DFT results

Compound; Space group; Case; Functional; Result; expt.
trigonal BAl2P2As; P3m1; -; hybrid DFT (HSE06); formation enthalpy -0.4 eV/atom; -
orthorhombic TaIn2PO8; Cmmm; at a pressure of 6 GPa; DFT (r2SCAN); calculated bandgap energy 1.8 eV; -
ZnSe; P63/mmc; -; DFT (PBEsol); formation enthalpy -0.4 eV/atom; ZnSe (zincblende, F-43m): formation enthalpy -163.2 kJ/mol (300 K)
monoclinic Cr2Mg2O7; C2/m; ↑↑↓; hybrid DFT (HSE06); "highest spin magnetic moment among all atomic sites 1.099 μ_B; magnetic energy difference ΔE vs. the FM-start calculation -88.38 meV per Cr atom"; -
tetragonal ordered Si0.5Ge0.5O2; I-4; -; vdW-DF-cx; K0 37 GPa; -
trigonal IrKS2; P-3m1; -; WC; CBM effective mass 0.42 m_0; -
trigonal Ni2PbCl6; P-31m; -; MACE-MPA-0 (machine-learned potential); K0 41 GPa; -
orthorhombic GaCo6Mn5; Cmmm; -; DFT (PBEsol); mean atomic volume 11 Å³ per atom; -
triclinic RhSc2Lu4O12; P1; -; HSE12s; net magnetization 0.2 μB/atom; -
tetragonal BiZrSc; I4/mmm; under biaxial strain of -1.5% in the (110) plane; DFT (r2SCAN); "electronic density of states near the Fermi level (within about 0.2 eV) 1.020 states/eV per atom; total energy per atom referenced to zero strain 5.963 meV atom⁻¹; ⟨σ∥⟩ (tension positive) -2.683 GPa"; -
tetragonal Cs3AlF6 (cesium hexafluoroaluminate); I4/mmm; -; DFT (LDA); calculated direct gap Eg,dir 5.407 eV; -
Ru3Ge; Fm-3m; -; DFT (r2SCAN); "mass density 11.10 g/cm³; average distance from each atom to its closest neighbor 2.634 Å; a 6.082 Å; average Ru-site bond length (8 nearest neighbors) 2.634 Å"; -
orthorhombic GaIn4B2P7; Imm2; -; MACE-MPA-0 (machine-learned potential); formation enthalpy -0.1 eV/atom; -
TaTiPtAl3; P-3m1; P-3m1 order with 62% unlike pairs; DFT (PBEsol); "electronic density of states near the Fermi level (within about 0.4 eV) 0.672 states/eV per atom; energy relative to the P63mc ordering -6.468 meV atom⁻¹"; -
orthorhombic Sn2N2BrI; Pmm2; -; PET-OMAD-S+D3(BJ) (machine-learned potential); "VRH shear modulus G 29.62 GPa; Young's modulus (Voigt–Reuss–Hill average) 73.69 GPa; polycrystalline Poisson's ratio ν (Hill average) 0.244"; -
tetragonal Ni3Ti5; P4/mmm; biaxially strained by +2.4% in the (001) plane, cell otherwise fixed; MS0; electronic density of states near the Fermi level (within about 0.2 eV) 0.945 states/eV per atom; -